crystal; symmetry; system; theory; remark; ballistic quantum conductance at ΔEF = -0.2 eV [G₀]; ballistic quantum conductance at ΔEF = -0.1 eV [G₀]; ballistic quantum conductance at ΔEF = +0.1 eV [G₀]; ballistic quantum conductance at ΔEF = +0.2 eV [G₀]
RuAl; Pm-3m; suspended 1.52 nm diameter [110]-oriented nanowire, periodic Al29Ru29 cell of 58 atoms, current parallel to the wire, at 300 K; r2SCAN; "not checked against measurements; magnetic here, unlike the bulk, perhaps spuriously; functionals differ widely on its moments; the k-mesh may miscount a channel"; 12.6; 13.9; 12.4; 11.2